cubic SrF2 (Fm-3m), In substituting for Sr, 1 in 8 / HSE06@PBE / calculated maximum gap around the Fermi energy: 4.779 eV / calculated energy gap between occupied and unoccupied states: 1.179 eV / net spin magnetization integrated over the cell: 0.994 Bohr magnetons / maximum local spin moment: 0.340 Bohr magnetons
NaAgCl2 (P3m1) / r²SCAN / calculated maximum gap around the Fermi energy: 2.550 eV / calculated energy gap between occupied and unoccupied states: 2.550 eV
indium aluminum phosphide (In$_{5}$AlP$_{6}$) (No. 6), neutral vacant P site (site 6 of 6), 24-atom cell / WC / calculated energy gap between occupied and unoccupied states: 0.000 eV
alpha-quartz GeO2 (P3221), (0001) surface, 5.8 Å film / PBE / calculated band gap E$_{g}$: 2.02 eV; vs measured: bulk GeO2 (hexagonal, quartz type, P3121): band gap = 6.6 eV
gallium sulfide (Ga$_{2}$S$_{3}$) (No. 44) / PBE / calculated band gap E$_{g}$: 1.49 eV; vs measured: Ga2S3 (Cc): band gap = 3.2 eV
intermetallic CaMgNi$_{4}$ (No. 216), neutral B interstitial, 24-atom cell, from the pure elements / PBE (remark: doubtful: it includes the strain energy of another functional's geometry) / defect formation energy: 1.30 eV
HfSiC$_{2}$ (No. 160), (11$\bar{2}$0) surface, 9.9 Å film / HSE06@PBE / electron affinity χ: 2.64 eV
indium scandium nitride (In$_{2}$Sc$_{3}$N$_{5}$) (No. 71) / PET-OMat-S+D3(BJ) (machine-learned potential) / volume per atom: 11.8 Å³ per atom
titanium nickel silicide (Ti$_{3}$NiSi$_{4}$) (No. 26) / PBE / cell length a: 3.647 Å / b lattice parameter: 9.616 Å / c-axis lattice parameter: 6.555 Å
InAs, (110) film, about 9 Å thick, with P for the outermost As / PBE / E$_{vac}$ − E$_{VBM}$: 5.11 eV
vacancy-ordered double perovskite Cs$_{2}$ZrI$_{6}$, (111) surface, 13.3 Å film / HSE06@PBE / calculated E$_{g}$^dir: 3.176 eV
full-Heusler NbFe2Al (Fm-3m), (110) surface, 4.2 Å film / MACE-MPA-0+D3(BJ) (machine-learned potential) / specific surface energy: 2.78 J/m²